Relaxed structures from a DFT study of interstitial Li at the Ga core of the perfect 60° dislocation in GaP (F-43m)

They can include metastable forms and reference structures, such as a clean host or a free molecule. Learned potentials proposed many of the starting structures, and made any amorphous part.

The defect in the dipole's cell (Ga288LiP288, charge +1), relaxed in r2SCAN:
577
Lattice="18.2202 -18.9769 -0.8794 21.7806 18.9769 0.4988 0 0 15.4207" pbc="T T T"
P 23.848 -0.415 -0.227
P 22.121 -3.564 0.001
Ga 17.62 -2.765 -0.015
Ga 24.336 -2.758 0.005
P 20.069 -6.72 0.145
Ga 22.286 -5.933 0.125
P 15.47 -3.603 0.068
P 19.859 -16.209 0.191
Ga 15.513 -15.416 0.245
Ga 22.149 -15.411 0.191
P 22.303 -13.038 0.218
Ga 24.576 -12.278 0.236
Ga 17.876 -12.245 0.244
P 17.91 -9.885 0.245
P 24.624 -9.88 0.214
Ga 20.127 -9.086 0.203
P 26.879 -6.651 0.19
Ga 15.639 -5.948 0.202
P 29.164 -3.297 0.175
P 15.658 -13.057 0.301
Ga 26.878 -9.076 0.253
Ga 29.131 -5.764 0.254
P 10.66 -0.655 0.272
Ga 13.532 -9.112 0.357
P 13.472 -6.787 0.36
Ga 11.184 -2.923 0.386
P 11.333 -9.891 0.481
Ga 31.615 -2.644 0.469
Ga 9.106 -6.125 0.588
P 38.894 -0.42 0.635
P 6.883 -6.779 0.694
P 9.095 -3.84 0.711
P 32.246 -0.319 0.705
Ga 34.56 0.42 0.665
Ga 4.98 -2.746 0.844
P 35.069 2.756 0.802
Ga 33.125 6.778 0.917
P 5.522 -0.429 1.037
Ga 7.872 0.301 1.048
Ga 1.177 0.423 1.011
Ga 30.903 3.809 0.957
P 30.902 6.105 1.012
P 8.491 2.633 1.108
P 28.747 3.005 1.118
Ga 28.662 9.888 1.12
Ga 10.912 3.319 1.23
P 10.881 5.775 1.212
Ga 26.487 6.813 1.192
P 13.132 9.083 1.232
P 26.459 9.135 1.216
P 24.332 5.951 1.305
Ga 13.125 6.657 1.281
P 19.872 9.08 1.33
Ga 15.387 9.874 1.303
Ga 22.085 9.888 1.305
P 22.144 12.249 1.335
P 15.45 12.268 1.309
Ga 24.359 13.07 1.297
P 15.621 2.728 1.409
Ga 17.834 3.544 1.437
Ga 24.456 3.602 1.362
P 17.692 5.915 1.358
Ga 19.907 6.714 1.354
Ga 17.72 13.033 1.351
P 17.916 15.403 1.412
P 24.532 15.424 1.376
Ga 20.203 16.214 1.42
P 13.863 -0.51 1.497
P 22.311 2.752 1.45
Ga 16.012 0.371 1.591
P 20.525 -0.422 1.676
P 27.158 -0.341 1.698
Ga 22.691 0.405 1.659
P 18.759 -3.571 1.934
Ga 20.945 -2.769 1.899
P 25.573 -3.513 1.976
Ga 14.348 -2.807 1.977
Ga 27.826 -2.661 2.03
Ga 29.064 0.868 1.962
Ga 18.797 -15.404 2.126
Ga 21.201 -12.243 2.146
P 21.246 -9.872 2.133
Ga 23.487 -9.089 2.131
P 16.748 -6.738 2.13
P 23.449 -6.707 2.069
Ga 18.939 -5.929 2.064
Ga 25.685 -5.899 2.094
P 16.548 -16.232 2.159
P 18.959 -13.04 2.164
Ga 14.612 -12.231 2.238
P 27.998 -9.918 2.199
Ga 16.817 -9.088 2.176
P 30.265 -6.618 2.211
P 14.619 -9.895 2.27
Ga 12.375 -6.024 2.303
P 12.256 -3.708 2.292
Ga 10.23 -9.147 2.424
Ga 32.554 -5.891 2.351
P 32.712 -3.501 2.402
P 10.203 -6.847 2.49
Ga 35.06 -2.758 2.465
Ga 5.84 -5.961 2.643
P 35.575 -0.421 2.58
Ga 37.865 0.402 2.571
P 5.93 -3.627 2.746
Ga 8.142 -2.967 2.677
Ga 31.354 0.677 2.672
Ga 34.11 3.64 2.745
P 31.909 2.951 2.846
P 34.187 5.968 2.818
P 2.208 -0.398 2.933
Ga 29.774 6.858 2.923
P 8.764 -0.703 3.002
Ga 4.502 0.413 2.963
P 5.014 2.751 2.996
Ga 7.367 3.475 3.03
P 7.467 5.873 3.05
P 29.774 9.156 3.029
Ga 27.64 3.764 3.056
P 27.598 6.074 3.106
Ga 9.752 6.625 3.119
Ga 12.008 9.921 3.14
P 12.171 2.612 3.196
P 14.303 5.887 3.231
Ga 23.221 6.742 3.235
P 16.518 9.079 3.239
P 23.181 9.095 3.226
Ga 25.372 9.918 3.157
P 25.411 12.256 3.208
Ga 12.617 0.242 3.314
P 25.566 2.805 3.295
Ga 14.407 3.495 3.297
P 21.034 5.923 3.286
Ga 16.54 6.696 3.273
Ga 18.756 9.868 3.257
P 18.822 12.239 3.276
Ga 21.062 13.044 3.273
P 21.259 15.406 3.338
Ga 23.507 16.241 3.319
P 18.999 2.749 3.388
Ga 21.183 3.562 3.363
P 17.193 -0.426 3.565
P 23.848 -0.415 3.627
Ga 19.366 0.395 3.564
Ga 25.975 0.479 3.577
Ga 17.62 -2.765 3.84
P 15.47 -3.603 3.923
P 22.121 -3.564 3.856
Ga 24.336 -2.759 3.86
P 19.859 -16.209 4.047
Ga 22.149 -15.411 4.046
P 20.069 -6.72 4
P 26.879 -6.651 4.045
Ga 22.287 -5.932 3.981
P 29.164 -3.298 4.03
Ga 15.522 -15.418 4.1
P 22.303 -13.038 4.073
Ga 24.576 -12.278 4.091
Ga 17.882 -12.243 4.098
P 17.911 -9.884 4.1
P 24.624 -9.88 4.069
Ga 20.129 -9.085 4.058
Ga 26.878 -9.077 4.108
Ga 15.64 -5.947 4.057
Ga 29.131 -5.765 4.109
P 10.661 -0.655 4.127
P 15.663 -13.058 4.15
Ga 13.536 -9.108 4.208
P 13.472 -6.785 4.215
Ga 11.184 -2.923 4.242
P 11.332 -9.881 4.335
Ga 31.615 -2.65 4.323
Ga 9.106 -6.125 4.443
P 6.882 -6.776 4.548
P 38.895 -0.42 4.49
Ga 34.565 0.412 4.519
P 9.095 -3.84 4.566
P 32.252 -0.322 4.555
P 35.077 2.75 4.648
Ga 4.98 -2.746 4.699
Ga 33.145 6.797 4.743
Ga 30.888 3.781 4.776
P 30.875 6.12 4.843
P 5.522 -0.429 4.892
Ga 7.872 0.3 4.904
Ga 1.178 0.423 4.866
P 8.491 2.632 4.963
P 28.734 3.007 4.972
Ga 26.482 6.817 5.047
Ga 28.657 9.893 4.974
Ga 10.912 3.319 5.086
P 10.881 5.774 5.067
Ga 13.125 6.657 5.136
P 13.132 9.083 5.088
P 26.456 9.137 5.071
Ga 24.456 3.602 5.217
P 17.692 5.915 5.213
P 24.329 5.952 5.16
Ga 19.908 6.714 5.21
P 19.872 9.08 5.185
Ga 15.387 9.874 5.158
Ga 22.085 9.888 5.161
P 22.144 12.249 5.191
P 15.45 12.268 5.164
Ga 17.72 13.033 5.206
Ga 24.359 13.07 5.152
P 24.532 15.424 5.231
P 15.621 2.728 5.264
P 22.311 2.752 5.305
Ga 17.834 3.544 5.292
P 17.916 15.403 5.267
Ga 20.203 16.213 5.275
P 13.863 -0.51 5.352
Ga 16.012 0.371 5.446
P 20.526 -0.421 5.531
Ga 22.692 0.405 5.515
P 27.153 -0.345 5.553
P 18.759 -3.57 5.789
P 25.573 -3.514 5.832
Ga 14.348 -2.807 5.832
Ga 20.946 -2.768 5.755
Ga 29.052 0.87 5.807
P 23.449 -6.707 5.924
Ga 18.94 -5.928 5.919
Ga 25.685 -5.899 5.949
Ga 27.827 -2.664 5.887
P 16.549 -16.233 6.016
Ga 18.798 -15.404 5.982
P 18.959 -13.04 6.021
Ga 21.202 -12.243 6.001
P 21.246 -9.872 5.989
Ga 16.822 -9.084 6.033
Ga 23.487 -9.089 5.986
P 16.748 -6.736 5.985
Ga 14.661 -12.215 6.097
P 14.619 -9.886 6.127
P 27.998 -9.918 6.054
P 30.265 -6.619 6.067
P 12.256 -3.707 6.147
Ga 12.375 -6.023 6.159
Ga 32.554 -5.891 6.207
Ga 10.23 -9.146 6.286
P 10.203 -6.846 6.345
P 32.711 -3.501 6.259
Ga 35.06 -2.759 6.32
P 35.576 -0.42 6.437
Ga 37.867 0.401 6.427
Ga 5.84 -5.962 6.501
Ga 8.142 -2.967 6.533
Ga 31.334 0.64 6.522
P 5.93 -3.627 6.602
Ga 34.147 3.609 6.604
P 31.903 2.93 6.718
P 34.219 5.983 6.686
P 2.208 -0.398 6.788
Ga 4.502 0.413 6.818
Li 31.956 5.3 6.771
Ga 29.746 6.879 6.83
P 8.763 -0.703 6.857
P 5.014 2.751 6.851
Ga 7.367 3.475 6.886
Ga 27.639 3.765 6.924
P 7.467 5.873 6.905
P 29.771 9.17 6.885
P 27.584 6.073 6.964
Ga 9.752 6.625 6.974
Ga 12.008 9.921 6.995
Ga 25.371 9.919 7.015
P 12.171 2.612 7.051
P 14.303 5.887 7.086
P 21.034 5.923 7.142
Ga 16.54 6.696 7.128
Ga 23.221 6.742 7.093
P 16.518 9.079 7.094
P 23.181 9.095 7.081
Ga 18.756 9.868 7.113
P 18.822 12.239 7.131
P 25.41 12.256 7.064
Ga 21.062 13.044 7.128
Ga 12.617 0.242 7.17
P 18.999 2.75 7.244
P 25.566 2.804 7.151
Ga 14.407 3.495 7.152
Ga 21.184 3.562 7.219
P 21.259 15.406 7.193
Ga 23.507 16.241 7.174
P 17.193 -0.425 7.42
Ga 19.366 0.396 7.42
Ga 25.977 0.478 7.438
P 23.849 -0.415 7.483
P 22.121 -3.564 7.712
Ga 17.62 -2.764 7.695
Ga 24.336 -2.759 7.716
Ga 22.287 -5.932 7.836
P 15.471 -3.602 7.779
P 19.859 -16.209 7.903
Ga 22.149 -15.411 7.902
P 22.303 -13.038 7.929
Ga 24.576 -12.278 7.946
P 24.623 -9.88 7.924
Ga 20.129 -9.085 7.914
P 20.069 -6.72 7.855
P 26.879 -6.651 7.901
Ga 15.641 -5.946 7.913
P 29.164 -3.298 7.886
Ga 15.521 -15.418 7.957
P 15.661 -13.058 8.02
Ga 17.881 -12.244 7.957
P 17.911 -9.884 7.956
Ga 26.878 -9.077 7.963
Ga 29.132 -5.766 7.965
P 10.661 -0.655 7.982
Ga 13.539 -9.105 8.075
P 13.473 -6.782 8.071
Ga 11.184 -2.923 8.097
P 11.333 -9.87 8.196
Ga 31.615 -2.647 8.18
Ga 9.105 -6.125 8.301
P 38.894 -0.42 8.347
P 6.882 -6.776 8.405
P 9.095 -3.84 8.421
P 32.246 -0.316 8.417
Ga 34.563 0.413 8.376
P 35.076 2.75 8.526
Ga 4.98 -2.746 8.555
P 5.522 -0.429 8.748
Ga 1.178 0.423 8.721
Ga 30.879 3.782 8.727
P 30.889 6.119 8.749
Ga 33.156 6.811 8.684
Ga 7.872 0.301 8.759
P 8.491 2.633 8.819
P 28.729 2.995 8.832
Ga 28.656 9.893 8.84
Ga 10.912 3.319 8.941
P 10.881 5.774 8.922
Ga 26.481 6.817 8.914
P 13.132 9.083 8.943
P 26.456 9.137 8.928
P 24.329 5.951 9.018
Ga 13.125 6.657 8.992
P 19.872 9.08 9.04
Ga 15.387 9.874 9.013
Ga 22.085 9.888 9.017
P 22.144 12.249 9.046
P 15.45 12.268 9.019
Ga 24.359 13.07 9.008
P 15.621 2.728 9.119
Ga 17.834 3.544 9.148
Ga 24.456 3.602 9.076
P 17.692 5.915 9.068
Ga 19.907 6.714 9.065
Ga 17.72 13.033 9.062
P 17.915 15.403 9.123
P 24.532 15.424 9.087
Ga 20.203 16.213 9.131
P 13.863 -0.51 9.207
P 22.311 2.752 9.161
Ga 16.012 0.371 9.301
P 20.526 -0.421 9.386
P 27.157 -0.344 9.411
Ga 22.692 0.405 9.371
P 18.759 -3.57 9.645
Ga 20.946 -2.769 9.61
P 25.573 -3.514 9.687
Ga 14.348 -2.807 9.688
Ga 27.826 -2.664 9.743
Ga 29.062 0.862 9.688
Ga 18.796 -15.404 9.838
P 21.246 -9.872 9.844
Ga 23.487 -9.089 9.842
P 16.748 -6.737 9.841
P 23.448 -6.707 9.779
Ga 18.939 -5.929 9.775
Ga 25.685 -5.9 9.805
P 16.548 -16.232 9.873
P 18.959 -13.04 9.877
Ga 21.201 -12.243 9.857
P 27.998 -9.918 9.909
Ga 16.818 -9.087 9.89
P 30.265 -6.618 9.922
Ga 14.615 -12.231 9.962
P 14.62 -9.895 9.985
Ga 12.375 -6.023 10.017
P 12.256 -3.707 10.003
Ga 32.554 -5.889 10.061
P 32.711 -3.499 10.114
Ga 10.228 -9.144 10.153
P 10.202 -6.844 10.202
Ga 35.06 -2.757 10.176
P 35.572 -0.42 10.294
Ga 37.864 0.402 10.282
Ga 5.84 -5.962 10.358
Ga 8.142 -2.967 10.388
Ga 31.356 0.679 10.39
P 5.93 -3.627 10.458
Ga 34.11 3.64 10.467
P 2.208 -0.398 10.643
P 31.909 2.952 10.592
P 34.191 5.967 10.561
P 8.763 -0.703 10.712
Ga 4.503 0.413 10.673
P 5.014 2.751 10.707
Ga 7.367 3.475 10.741
Ga 29.778 6.856 10.723
P 29.774 9.156 10.74
Ga 27.64 3.759 10.789
P 7.467 5.873 10.76
P 27.598 6.07 10.818
Ga 9.752 6.625 10.829
P 12.171 2.612 10.906
P 14.303 5.887 10.941
P 16.518 9.079 10.949
P 23.181 9.094 10.937
Ga 12.008 9.921 10.851
Ga 25.371 9.918 10.873
P 25.41 12.256 10.92
Ga 12.617 0.242 11.025
P 25.565 2.802 11.009
Ga 14.407 3.495 11.007
P 21.034 5.923 10.997
Ga 16.54 6.696 10.983
Ga 23.221 6.742 10.95
Ga 18.756 9.868 10.968
P 18.822 12.239 10.986
Ga 21.062 13.044 10.983
P 21.259 15.407 11.048
Ga 23.507 16.241 11.029
P 18.999 2.749 11.099
Ga 21.184 3.562 11.075
P 17.193 -0.426 11.275
P 23.848 -0.416 11.338
Ga 19.366 0.395 11.275
Ga 25.977 0.477 11.294
P 15.47 -3.603 11.634
P 22.121 -3.564 11.567
Ga 17.62 -2.765 11.551
Ga 24.336 -2.759 11.572
P 20.069 -6.72 11.711
Ga 22.286 -5.933 11.691
P 29.163 -3.297 11.742
P 19.858 -16.209 11.758
Ga 15.513 -15.416 11.813
Ga 22.149 -15.411 11.757
P 22.303 -13.038 11.784
Ga 24.576 -12.278 11.801
Ga 17.877 -12.245 11.812
P 17.91 -9.885 11.812
P 24.623 -9.88 11.779
Ga 20.128 -9.086 11.769
Ga 26.878 -9.077 11.819
P 26.879 -6.651 11.756
Ga 15.639 -5.948 11.768
Ga 29.131 -5.764 11.82
P 10.66 -0.654 11.837
P 15.66 -13.058 11.872
Ga 13.532 -9.111 11.927
P 13.472 -6.787 11.927
Ga 11.184 -2.923 11.953
Ga 31.615 -2.644 12.036
P 11.333 -9.89 12.051
Ga 9.105 -6.124 12.157
P 38.893 -0.419 12.201
Ga 34.559 0.421 12.233
P 6.883 -6.779 12.26
P 9.095 -3.839 12.277
P 32.246 -0.319 12.274
Ga 4.98 -2.746 12.41
P 35.069 2.756 12.373
Ga 30.902 3.809 12.542
Ga 33.125 6.778 12.5
P 5.522 -0.429 12.603
Ga 7.872 0.301 12.614
Ga 1.176 0.423 12.576
P 30.902 6.105 12.592
P 8.491 2.633 12.674
P 28.747 3.004 12.688
Ga 28.662 9.888 12.694
Ga 10.912 3.319 12.796
P 10.881 5.775 12.777
Ga 13.125 6.657 12.847
Ga 26.489 6.812 12.767
P 13.132 9.083 12.798
P 26.459 9.134 12.782
Ga 24.456 3.601 12.931
P 17.692 5.915 12.924
P 24.333 5.951 12.872
Ga 19.907 6.714 12.921
P 19.872 9.08 12.895
Ga 15.386 9.875 12.868
Ga 22.085 9.888 12.872
P 22.144 12.249 12.901
P 15.449 12.269 12.874
Ga 17.72 13.033 12.917
Ga 24.359 13.07 12.863
P 24.532 15.424 12.942
P 15.621 2.728 12.975
P 22.311 2.752 13.016
Ga 17.834 3.544 13.003
P 17.915 15.403 12.978
Ga 20.202 16.214 12.986
P 13.863 -0.51 13.062
P 20.526 -0.422 13.241
Ga 16.012 0.371 13.156
Ga 22.692 0.405 13.226
P 27.16 -0.341 13.266
P 18.759 -3.571 13.5
P 25.573 -3.514 13.542
Ga 14.348 -2.807 13.543
Ga 20.945 -2.769 13.465
Ga 29.066 0.869 13.537
P 23.449 -6.707 13.634
Ga 18.938 -5.93 13.63
Ga 27.826 -2.661 13.597
P 16.546 -16.232 13.727
Ga 18.795 -15.404 13.693
P 18.959 -13.04 13.731
Ga 21.2 -12.244 13.712
P 21.246 -9.872 13.699
Ga 16.815 -9.088 13.743
Ga 23.487 -9.089 13.697
P 16.748 -6.738 13.696
Ga 25.685 -5.899 13.66
Ga 14.606 -12.235 13.81
P 14.619 -9.897 13.838
P 27.998 -9.918 13.764
P 30.265 -6.618 13.777
Ga 12.374 -6.024 13.87
Ga 32.554 -5.89 13.917
P 12.256 -3.708 13.858
Ga 10.228 -9.15 13.999
P 32.711 -3.5 13.969
Ga 35.06 -2.756 14.031
P 10.203 -6.848 14.056
P 35.573 -0.419 14.148
Ga 37.863 0.402 14.138
Ga 5.841 -5.963 14.211
Ga 8.142 -2.967 14.244
Ga 31.358 0.686 14.242
P 5.93 -3.628 14.312
Ga 34.106 3.643 14.317
P 31.904 2.959 14.429
P 34.182 5.971 14.398
P 2.208 -0.398 14.498
Ga 4.502 0.413 14.528
Ga 29.797 6.843 14.536
P 8.763 -0.703 14.568
P 5.014 2.752 14.562
Ga 7.367 3.475 14.596
Ga 27.644 3.764 14.634
P 7.467 5.873 14.615
P 29.774 9.148 14.595
P 27.606 6.074 14.673
Ga 9.752 6.625 14.685
Ga 12.008 9.921 14.706
Ga 25.373 9.917 14.725
P 12.171 2.612 14.761
P 14.302 5.887 14.796
Ga 16.539 6.696 14.838
Ga 23.222 6.741 14.803
P 16.517 9.079 14.804
P 23.182 9.094 14.792
Ga 18.756 9.868 14.823
P 18.822 12.239 14.841
P 25.411 12.255 14.774
Ga 21.062 13.044 14.838
Ga 12.617 0.242 14.88
P 25.568 2.805 14.863
Ga 14.407 3.495 14.863
Ga 21.183 3.562 14.929
P 21.035 5.923 14.852
P 21.259 15.407 14.903
Ga 23.507 16.241 14.884
P 18.999 2.749 14.954
P 17.193 -0.426 15.13
Ga 19.366 0.395 15.13
Ga 25.977 0.479 15.146
